Simulation summary

strontium niobium oxide Sr₂NbO₄ (I4/mmm), neutral Va_O (next to 1 Nb), 35-atom supercell, referenced to the pure elements
functional: r2SCAN
formation energy: 6.1 eV

MoPd₆Zn intermetallic (P4/mmm), neutral Bᵢ, 32-atom supercell, referenced to the pure elements
functional: r2SCAN
formation energy: 0.2 eV